DFT results

| compound | symmetry | method | shear modulus [GPa] | Young's modulus [GPa] |
|---|---|---|---|---|
| Sc4AsS3 | R-3m | r2SCAN | 63 | 156 |
| Zn2GeTe4 | I-4 | r2SCAN | 21 | 53 |